DFT results

| Crystal | Space group | Theory | Result |
|---|---|---|---|
| tetragonal Mg2ZnN2 | #139 | PBE | volumetric mass density 3.86 g/cc; decomposition energy (negative if stable) 41 meV per atom; crystal binding energy relative to isolated atoms 3.38 eV/atom |
| tetragonal NaMgN | #129 | r2SCAN | net magnetization 0.00 μB per atom |
| orthorhombic Al3BO6 | #31 | r2SCAN+U | V/N 8.4 A^3/atom |
| orthorhombic TaNbNi2B2 | #31 | PBE | volumetric mass density 10.32 g/cc; decomposition energy (negative if stable) -5 meV per atom; crystal binding energy relative to isolated atoms 6.80 eV/atom; DOS(EF) 0.13 per eV per atom |
| orthorhombic TcO3H4Cl2 | #23 | the learned potential PET-MAD, at its own relaxed structure and not DFT's | volume after relaxation with a machine learning potential 12.58 A^3/atom; E_f (MLIP energies, MLIP-relaxed geometries) -1.086 eV/atom; ΔE_MLIP vs. competing phases (all phases MLIP-relaxed) 9 meV per atom |
| orthorhombic CrVMoO6 | #31 | r2SCAN+U | V/N 10.3 A^3/atom |
| cubic ZrAuAl | #216 | r2SCAN | V/N 20.8 A^3/atom |
| orthorhombic Li5AuAs2 | #51 | r2SCAN+rVV10 | E_f -0.70 eV/atom |